Computed values

rVV10 run on XeF2 (xenon difluoride) in I4/mmm (remark: without LO-TO splitting) finished: highest Γ-point phonon frequency = 451 cm-1
MACE-MPA-0+D3(BJ) (machine-learned potential) run on As4SO7 in P-1 (remark: without LO-TO splitting) finished: highest Γ-point phonon frequency = 920 cm-1
MACE-MPA-0 (machine-learned potential) run on Nb4P5 in I4/m (remark: without LO-TO splitting) finished: highest Γ-point phonon frequency = 294 cm-1
GGA-PBEsol run on Pb2Hg3ZnS6 in P3m1 (remark: without LO-TO splitting) finished: highest Γ-point phonon frequency = 295 cm-1